Calculated properties

Within r²SCAN+rVV10 shifted to the HSE06 gap, tetragonal YCeO₂Br₂ (space group P4mm, No. 99) is found to have a no(589 nm) of 1.95 and a RI at 589 nm (along c) of 1.89.
Within r²SCAN shifted to the HSE06 gap, CuNpSe2 (space group P21/c) is found to have a 589 nm refractive index along an indicatrix axis inclined at 5° to a of 3.47, a refractive index nb at 589 nm of 3.74 and a refractive index approximately perpendicular to (001) at a wavelength of 589 nm of 3.91.
triclinic TcKH₂Br₈ (space group P1̄, No. 2) was studied in r²SCAN+rVV10 shifted to the HSE06 gap, where its refractive index (589 nm, 29° from c) equals 2.04, its index of refraction at 589 nm along a principal axis tilted 28° from b equals 2.16 and its 589 nm refractive index along an indicatrix axis inclined at 31° to a equals 2.69.
orthorhombic LiAuCm₄O₈ (space group Cmmm, No. 65) was studied in r²SCAN shifted to the HSE06 gap, where its index of refraction along a at a wavelength of 589 nm equals 2.29, its refractive index nb at 589 nm equals 2.12 and its RI at 589 nm (along c) equals 2.29.
C18H12N2O2Pt (space group P21/c) was studied in r²SCAN+rVV10 shifted to the HSE06 gap, where its 589 nm refractive index along an indicatrix axis inclined at 42° to a equals 2.27, its refractive index nb at 589 nm equals 2.29 and its refractive index (589 nm, 12° from c) equals 2.36.
Within r²SCAN+U shifted to the HSE06 gap, BiMoO4 (space group Pnc2) is found to have an index of refraction along a at a wavelength of 589 nm of 2.82, a refractive index nb at 589 nm of 2.89 and a RI at 589 nm (along c) of 2.44.
monoclinic SrTlPO₄ (space group P2₁/m, No. 11) was studied in r²SCAN+rVV10 shifted to the HSE06 gap, where its 589 nm refractive index along an indicatrix axis inclined at 6° to a equals 1.79, its refractive index nb at 589 nm equals 1.82 and its refractive index approximately perpendicular to (001) at a wavelength of 589 nm equals 1.83.
Within r²SCAN shifted to the HSE06 gap, monoclinic NaBiSe₂O₈ (space group C2/m, No. 12) is found to have a 589 nm refractive index along an indicatrix axis inclined at 12° to a of 1.83, a refractive index nb at 589 nm of 1.84 and a refractive index (589 nm, 12° from c) of 1.88.
Within r²SCAN shifted to the HSE06 gap, In2Ti6Si2O(PO4)12 (space group R-3) is found to have a no(589 nm) of 1.78 and a RI at 589 nm (along c) of 1.77.
Within r²SCAN+rVV10 shifted to the HSE06 gap, monoclinic C₁₄H₁₀Li₂O₆ (space group P2₁/c, No. 14) is found to have a 589 nm refractive index along an indicatrix axis inclined at 26° to a of 2.07, a refractive index nb at 589 nm of 2.41 and a refractive index (589 nm, 31° from c) of 2.60.
KAgCrO4 (space group P21/m) was studied in r²SCAN shifted to the HSE06 gap, where its refractive index approximately perpendicular to (001) at a wavelength of 589 nm equals 1.98, its refractive index nb at 589 nm equals 2.15 and its 589 nm refractive index along an indicatrix axis inclined at 9° to a equals 2.20.
Within r²SCAN+rVV10 shifted to the HSE06 gap, monoclinic C₆H₆O₂S (space group P2₁/c, No. 14) is found to have a refractive index (589 nm, 13° from c) of 1.91, a refractive index nb at 589 nm of 2.02 and a 589 nm refractive index along an indicatrix axis inclined at 23° to a of 2.30.
orthorhombic neodymium promethium aluminum oxide (NdPmAl₂O₆) (space group Imm2, No. 44) was studied in r²SCAN shifted to the HSE06 gap, where its index of refraction along a at a wavelength of 589 nm equals 2.01, its refractive index nb at 589 nm equals 1.99 and its RI at 589 nm (along c) equals 2.04.
monoclinic tin(II) hydrogen phosphate (space group P2₁/c, No. 14) was studied in r²SCAN+rVV10 shifted to the HSE06 gap, where its 589 nm refractive index along an indicatrix axis inclined at 20° to a equals 1.86, its refractive index nb at 589 nm equals 1.87 and its refractive index (589 nm, 28° from c) equals 1.90.
Within r²SCAN shifted to the HSE06 gap, rhombohedral Rb₂K₃InPb₈ intermetallic (space group R3̄m, No. 166) is found to have a no(589 nm) of 1.91 and a RI at 589 nm (along c) of 3.30.
orthorhombic rubidium zinc rhodium fluoride (RbZnRhF₆) (space group Imma, No. 74) was studied in r²SCAN shifted to the HSE06 gap, where its index of refraction along a at a wavelength of 589 nm equals 1.59, its refractive index nb at 589 nm equals 1.64 and its RI at 589 nm (along c) equals 1.58.